Q: What does RPBE//r2SCAN+rVV10 give for the etch step (*N)SiF3 + CHF3(g) → *N(CHF2) + SiF4(g) (CHF3 breaking the last Si-N back bond; once the site has reacted with 2 HF) on (0001) surface of β-Si₃N₄ covered with 6.0 F/nm² and 6.0 NH/nm² (1.50 nm² surface cell) (remark: not checked against measurements; a better way to the gas may need less)?
A: The E_des of the gaseous product is -0.20 eV.